formula & symmetry & method & remark & result \\
\hline
Ag2S2O7 & C2/m & r2SCAN meta-GGA & - & theoretical Eg (direct) 3.11 eV \\
ordered FeGa0.5Al0.5 & P4/mmm & r2SCAN meta-GGA & - & shear modulus 81.5 GPa; elastic modulus (E) 205 GPa; Poisson ratio (ν) 0.26; D_calc 6.75 g/cm3; K 142 GPa; universal anisotropy index A^U 1.4 \\
K3Mo2O7Br & P63/mmc & r2SCAN meta-GGA & - & conduction-band effective mass parallel to the ab plane 22 m0; me* along c 2.5 m0 \\
Na2BaSnTe4 & I-42m & r2SCAN+rVV10 & - & Na-site Vzz -0.52 ×10²¹ V/m²; (Vxx − Vyy)/Vzz at the Na site 0.31; Na quadrupolar coupling magnitude 1.30 MHz; highest Na NQR frequency 0.662 MHz; Ba-site Vzz -3.70 ×10²¹ V/m²; (Vxx − Vyy)/Vzz at the Ba site 0.00 \\
CeEuV2O8 & I-4m2 & r2SCAN meta-GGA & - & plasma energy 0.31 eV; Fermi velocity vF (rms) 0.20 ×10⁵ m/s; ρ0 × λ 118 ×10⁻¹⁶ Ω m²; lowest free-carrier plasma energy 0.12 eV; largest principal value of ωp 0.50 eV; resistivity scaling figure of merit ρλ for the best axis 49.3 ×10⁻¹⁶ Ω m² \\
AuCrS4 & P2/m & r2SCAN meta-GGA & - & hole effective mass mh* at 4° from [100] 0.41 m0; hole effective mass along the b axis 0.64 m0; hole effective mass at 4 degrees from the direction perpendicular to the ab plane 0.95 m0 \\
CrO(OH) & R3m & r2SCAN+U+rVV10 & - & ratio of bulk to shear moduli (K/G) 2.53; longitudinal speed of sound 6.95 km s⁻¹; transverse acoustic velocity 3.54 km s⁻¹; average sound velocity 3.96 km s⁻¹; Debye temperature 576 K; amorphous limit of the lattice thermal conductivity 1.9 W m-1 K-1 \\
NiCuSn & P42/mmc & r2SCAN meta-GGA & - & number of 5p electrons per tin atom in filled states 3.0; tin 5p band centre (filled states only, Fermi level at zero) -3.69 eV \\
LiAu2 & Cmcm & r2SCAN meta-GGA & - & Au 5d contribution to N(EF) in states per eV per Au atom 0.054 \\
Cs3PtO2 & Pnnm & r2SCAN+rVV10 & - & electron band mass 6.80 m0 \\
RbCeCr2O8 & C2/m & r2SCAN+U & - & E_f -2.31 eV per atom \\
EuPd2In7 & I4/mmm & r2SCAN meta-GGA & - & Eu 5d contribution to N(EF) in states per eV per Eu atom 0.50; Eu 4f contribution to N(EF) in states per eV per Eu atom 0.47; Pd 4d contribution to N(EF) in states per eV per Pd atom 0.12; In 5s contribution to N(EF) in states per eV per In atom 0.040; In 5p contribution to N(EF) in states per eV per In atom 0.27 \\
NaGdHgF6 & P3 & r2SCAN meta-GGA & - & E_hull 0.0 meV/atom; cohesive energy 4.38 eV per atom; D_calc 7.22 g/cm3; energy of formation including the spin-orbit interaction -3.172 eV per atom \\
Ra2UTiO6 & I4/mmm & r2SCAN+U & - & density of states effective mass for electrons 7.2 m0; effective density of states at the conduction band edge at 300 K 4.8e+20 per cm³; energy distance to the next-lowest conduction band with the same spin orientation 0.00 eV; hole eff. mass 45 m0; valence band DOS mass 26 m0; Nv at 300 K 3.4e+21 per cm³ \\
Y3Mg3PdPtCu & P-6 & r2SCAN meta-GGA & - & Y-site Vzz 4.18 ×10²¹ V/m²; (Vxx − Vyy)/Vzz at the Y site 0.47; Mg-site Vzz -0.39 ×10²¹ V/m²; (Vxx − Vyy)/Vzz at the Mg site 0.12; Mg quadrupolar coupling magnitude 1.87 MHz; highest Mg NQR frequency 0.559 MHz \\
Mn6Ga5 & P63/mmc & r2SCAN meta-GGA & metallic, and in good metals electrons carry most of the heat & ratio of bulk to shear moduli (K/G) 1.32; longitudinal speed of sound 4.90 km s⁻¹; transverse acoustic velocity 3.01 km s⁻¹; average sound velocity 3.32 km s⁻¹; Debye temperature 403 K; amorphous limit of the lattice thermal conductivity 1.0 W m-1 K-1 \\